Within r2SCAN, C migration by the interstitial mechanism in RuTi in Pm-3m (at the highest saddle for diffusion in three dimensions, C next to 2 Ti and 2 Ru) is found to have an energy ħω of the lower of the two C modes transverse to the diffusion path (frozen lattice) of 75 meV and a ħω of C (stiffer of two modes perpendicular to the path, fixed host) of 93 meV.